{"formula": "Mo(110) surface with a 1/2 ML (2×1) oxygen overlayer in threefold sites", "case": "C atom (bonded to O and Ru) of intact adsorbed tricarbonyl(1,3-cyclohexadiene)ruthenium, coverage 0.89 × 10¹⁴ cm⁻²", "xc": "PBEsol ΔSCF on r2SCAN+rVV10 geometries", "remark": "its lab check passed, but had no case like this; at best metastable, as a reacted form is lower", "C 1s binding energy (referenced to the Fermi level, calibrated to one measured line) [eV]": 286.48}
{"formula": "clean RuAl(110) surface", "case": "C atom (bonded to N and 2 C; C-N 1.35 Å, C-C 1.41 to 1.43 Å) of intact adsorbed benzotriazole, coverage 1.00 × 10¹⁴ cm⁻²", "xc": "PBEsol ΔSCF on r2SCAN+rVV10 geometries", "remark": "its lab check passed, but had no case like this", "C 1s binding energy (referenced to the Fermi level, calibrated to one measured line) [eV]": 285.53}
{"formula": "clean TiN(100) surface", "case": "C atom (bonded to 3 H and N; one of 2 alike) of intact adsorbed HNMe2, coverage 0.86 × 10¹⁴ cm⁻²", "xc": "RPBE ΔSCF on r2SCAN+rVV10 geometries", "remark": "its lab check passed, but had no case like this; the hole is probably overscreened in this small cell", "C 1s binding energy (referenced to the Fermi level, calibrated to one measured line) [eV]": 287.03}
{"formula": "amorphous SiO2 with a surface Si-CH3 density of 4.1 nm⁻²", "case": "surface C atom (bonded to 3 H, and to C of the adsorbate; 0.2 Å above the adsorbate-free surface's top heavy atom) beside reacted 2,2,6,6-tetramethyl-3,5-heptanedione (enol) (turned into C12H23O2 (with CH3 from the slab, on Si)), coverage 0.34 × 10¹⁴ cm⁻²", "xc": "r2SCAN ΔSCF on r2SCAN+rVV10 geometries", "remark": "its lab check passed, but had no case like this; one small patch, and a learned potential made the glass; other products may be lower", "BE(C 1s) relative to E_vac of the surface prior to adsorption (single-line experimental calibration) [eV]": 289.38}
{"formula": "OH-terminated amorphous Al2O3 (7.2 OH nm⁻²)", "case": "C atom (bonded to 3 H and B; C-B 1.61 Å) of intact adsorbed BMe3, coverage 0.90 × 10¹⁴ cm⁻²", "xc": "r2SCAN ΔSCF on r2SCAN+rVV10 geometries", "remark": "its lab check passed, but had no case like this; one small patch, and a learned potential made the glass; the surface is metastable, as it has a lower form", "BE(C 1s) relative to E_vac of the surface prior to adsorption (single-line experimental calibration) [eV]": 288.11}
{"formula": "aminated m-HfO2(001) surface with bridging NH2 and bridging OH coverages of 3.8 and 3.8 nm⁻², respectively", "case": "C atom (in C6H18HfN3; bonded to 3 H and N; one of 6 alike) of the adsorbed product of the step N-H* + Hf(NMe2)4 → N-Hf(NMe2)3* + HNMe2, coverage 0.95 × 10¹⁴ cm⁻²", "xc": "r2SCAN ΔSCF on r2SCAN+rVV10 geometries", "remark": "its lab check passed, but had no case like this; the surface is metastable, as it has a lower form; the product may have lower forms", "BE(C 1s) relative to E_vac of the surface prior to adsorption (single-line experimental calibration) [eV]": 289.75}
{"formula": "bare Rh(111) surface", "case": "C atom (in C4H13NSi2; bonded to 3 H and Si; one of 4 alike) of reacted SiMe3(NHSiMe3) (split into C4H13NSi2 (on Rh) and 2 × CH3 (on Rh)), coverage 1.01 × 10¹⁴ cm⁻²", "xc": "RPBE ΔSCF on r2SCAN+rVV10 geometries", "remark": "its lab check passed, but had no case like this; other products may be lower; the hole is probably overscreened in this small cell", "C 1s binding energy (referenced to the Fermi level, calibrated to one measured line) [eV]": 284.29}
{"formula": "bare Ru(0001)", "case": "C atom (in C14H16Ru; bonded to H, 2 C and Ru, and to Ru of the surface) of reacted Ru(EtCp)2 (split into C14H16Ru (on Ru) and 2 × H (on Ru)), coverage 0.99 per nm²", "xc": "r2SCAN ΔSCF on r2SCAN+rVV10 geometries", "remark": "its lab check passed, but had no case like this; other products may be lower", "C 1s binding energy (referenced to the Fermi level, calibrated to one measured line) [eV]": 284.43}
{"formula": "bare Ir(111) surface", "case": "C atom (bonded to 2 H, O and C; one of 4 alike) of intact adsorbed Si(OEt)4, coverage 0.98 × 10¹⁴ cm⁻²", "xc": "r2SCAN ΔSCF on r2SCAN+rVV10 geometries", "remark": "its lab check passed, but had no case like this", "C 1s binding energy (referenced to the Fermi level, calibrated to one measured line) [eV]": 286.11}
{"formula": "Si(100)-(2×1):H with H–Si–Si–H dimers", "case": "C atom (in CO; bonded to O, and to 2 Si of the surface) of reacted CO (inserted into a surface Si-Si bond), coverage 0.85 × 10¹⁴ cm⁻²", "xc": "HSE06 ΔSCF on r2SCAN+rVV10 geometries", "remark": "other products may be lower; less sure, as electrons probably drifted into a level that the hole pulls down", "BE(C 1s) relative to E_vac of the surface prior to adsorption (single-line experimental calibration) [eV]": 290.41}
{"formula": "(-111)-oriented monoclinic ZrO2 after surface hydroxylation (4.5 × 10¹⁴ OH/cm² in bridging sites)", "case": "C atom (in C4H9S; bonded to 2 H, C and S) of reacted BuSH (split into C4H9S (on Zr) and H (on O)), coverage 0.75 × 10¹⁴ cm⁻²", "xc": "HSE06 ΔSCF on r2SCAN+rVV10 geometries", "remark": "its lab check passed, but had no case like this; other products may be lower", "BE(C 1s) relative to E_vac of the surface prior to adsorption (single-line experimental calibration) [eV]": 289.37}
{"formula": "bare Cu(111) surface", "case": "C atom (bonded to 2 H, C and S) of intact adsorbed EtSH, coverage 1.14 × 10¹⁴ cm⁻²", "xc": "RPBE ΔSCF on r2SCAN+rVV10 geometries", "remark": "its lab check passed, but had no case like this", "C 1s binding energy (referenced to the Fermi level, calibrated to one measured line) [eV]": 285.41}